POBr3 (space group Pnma), (121) slab by r²SCAN+rVV10 → specific surface energy 0.1 J/m2
Cu2HgGeTe2Se2 (space group C2), (100) slab by r²SCAN+rVV10 → specific surface energy 0.4 J/m2
CaPbAl4O8 (space group Imm2), (100) slab by r²SCAN → specific surface energy 1.4 J/m2
CS2O3F2 (space group P3121), (11-20) slab by r²SCAN+D4 → specific surface energy 0.1 J/m2